- BaCo(SO4)2 in P-3: r2SCAN+U volume 13.4 A^3/atom